HSE06 on r2SCAN geometries run on amorphous InGaZnO₄, O atom (bonded to 2 In and 1 Ga; 3.40 Å from the defect) at an O vacancy holding one H (charge +1; as H on metal; the missing O was bonded to 3 In and 1 Zn; nearest metals Zn at 1.8 Å, In at 2.1 Å, In at 2.4 Å, In at 2.5 Å and Ga at 3.6 Å) (remark: such values missed their lab check; a learned potential made the glass) finished: quadrupole coupling C_Q of ¹⁷O = 5.38 MHz
HSE06-D3(BJ)//r2SCAN+rVV10 run on dried a-SiO₂ with strained, exposed Si sites and 1.4 free OH/nm², tetrakis(dimethylamido)hafnium adsorbed on a full inhibitor layer of butanethiol (bound by BuSH → C4H9S* + H*; 0.7 per nm²), 1.45 nm² of surface per supercell (remark: not checked against measurements; one patch of a glass that a learned potential made; the slab has a lower form) finished: molecular adsorption energy (negative if bound) = -2.16 eV